hexagonal perovskite Ba5Nb4O15, gap: HSE06, wavelength: 589, thickness: 500 / an independent-particle absorption spectrum (r2SCAN, shifted to HSE06's gap) / calculated height of the onset of absorption above the band gap 0.41 eV / refractive index at 589 nm 2.19 / birefringence at 589 nm 0.107
InGa2Te3 [No. 12], gap: HSE06, wavelength: 589, thickness: 500 / an independent-particle absorption spectrum (r2SCAN, shifted to HSE06's gap) / calculated height of the onset of absorption above the band gap 0.15 eV / refractive index at 589 nm 3.49 / birefringence at 589 nm 0.145
Zr3TiMo8O32 [No. 5], gap: own, wavelength: 589, thickness: 500 / r2SCAN / calculated height of the onset of absorption above the band gap 0.16 eV / calculated Kane energy of the transition across the least direct gap 0.00 eV / refractive index at 589 nm 2.33 / birefringence at 589 nm 0.212
TlNdSe2 [No. 166], gap: HSE06, wavelength: 589, thickness: 500 / an independent-particle absorption spectrum (r2SCAN, shifted to HSE06's gap) (remark: 4f levels left out) / calculated height of the onset of absorption above the band gap 0.83 eV / refractive index at 589 nm 3.00 / birefringence at 589 nm 0.038
HfSnS3 [No. 62], gap: HSE06, wavelength: 589, thickness: 500 / an independent-particle absorption spectrum (r2SCAN+rVV10, shifted to HSE06's gap) / calculated height of the onset of absorption above the band gap 0.49 eV / refractive index at 589 nm 3.24 / birefringence at 589 nm 0.108
Ag4HgGe2S7 [No. 9], gap: HSE06, wavelength: 589, thickness: 500 / an independent-particle absorption spectrum (r2SCAN, shifted to HSE06's gap) / calculated height of the onset of absorption above the band gap 0.08 eV / refractive index at 589 nm 2.83 / birefringence at 589 nm 0.120
orthorhombic calcium titanate [No. 62], gap: G0W0, wavelength: 589, thickness: 500 / an independent-particle absorption spectrum (r2SCAN, shifted to G0W0's gap) / calculated height of the onset of absorption above the band gap 0.04 eV / refractive index at 589 nm 2.27 / birefringence at 589 nm 0.005; vs lab value: refractive index 2.38 (perovskite, at 589 nm, single value), size of the birefringence 0.017 (perovskite, at 589 nm)
Ag3AsSe4 [No. 31], gap: HSE06, wavelength: 589, thickness: 500 / an independent-particle absorption spectrum (r2SCAN, shifted to HSE06's gap) / calculated height of the onset of absorption above the band gap 0.12 eV / refractive index at 589 nm 3.61 / birefringence at 589 nm 0.749
LiCu2SbS4 [No. 121], gap: HSE06, wavelength: 589, thickness: 500 / an independent-particle absorption spectrum (r2SCAN, shifted to HSE06's gap) / calculated height of the onset of absorption above the band gap 0.02 eV / refractive index at 589 nm 3.15 / birefringence at 589 nm 0.797
Ca3PbSe4 [No. 47], gap: HSE06, wavelength: 589, thickness: 500 / an independent-particle absorption spectrum (r2SCAN, shifted to HSE06's gap) / calculated height of the onset of absorption above the band gap 0.14 eV / refractive index at 589 nm 2.93 / birefringence at 589 nm 0.570
Ba3Ga2O6 [No. 139], gap: HSE06, wavelength: 589, thickness: 500 / an independent-particle absorption spectrum (r2SCAN, shifted to HSE06's gap) / calculated height of the onset of absorption above the band gap 0.53 eV / refractive index at 589 nm 2.04 / birefringence at 589 nm 0.079
Li2CaO2 [No. 164], gap: HSE06, wavelength: 589, thickness: 500 / an independent-particle absorption spectrum (r2SCAN, shifted to HSE06's gap) / calculated height of the onset of absorption above the band gap 0.28 eV / refractive index at 589 nm 1.76 / birefringence at 589 nm 0.004
cubic spinel zinc indate, gap: HSE06, wavelength: 589, thickness: 500 / an independent-particle absorption spectrum (r2SCAN, shifted to HSE06's gap) / calculated height of the onset of absorption above the band gap 0.47 eV / refractive index at 589 nm 2.02 / birefringence at 589 nm 0.000
Sr2FeWO6 [P21/c], gap: HSE06, wavelength: 589, thickness: 500 / an independent-particle absorption spectrum (r2SCAN+U, shifted to HSE06's gap) / calculated height of the onset of absorption above the band gap 0.14 eV / refractive index at 589 nm 2.43 / birefringence at 589 nm 0.239
Mg2ZnS3 [No. 36], gap: HSE06, wavelength: 589, thickness: 500 / an independent-particle absorption spectrum (r2SCAN, shifted to HSE06's gap) / calculated height of the onset of absorption above the band gap 0.05 eV / refractive index at 589 nm 2.13 / birefringence at 589 nm 0.017
pyrite-type CdSe2 [Pa-3], gap: HSE06, wavelength: 589, thickness: 500 / an independent-particle absorption spectrum (r2SCAN+rVV10, shifted to HSE06's gap) / calculated height of the onset of absorption above the band gap 0.25 eV / refractive index at 589 nm 3.71 / birefringence at 589 nm 0.000
Sr6N3Cl2F [No. 164], gap: HSE06, wavelength: 589, thickness: 500 / an independent-particle absorption spectrum (r2SCAN, shifted to HSE06's gap) / calculated height of the onset of absorption above the band gap 0.18 eV / refractive index at 589 nm 2.16 / birefringence at 589 nm 0.003
MgCd2S3 [Cmc21], gap: HSE06, wavelength: 450, thickness: 500 / an independent-particle absorption spectrum (r2SCAN, shifted to HSE06's gap) / calculated height of the onset of absorption above the band gap 0.02 eV / refractive index at 450 nm 2.39 / birefringence at 450 nm 0.013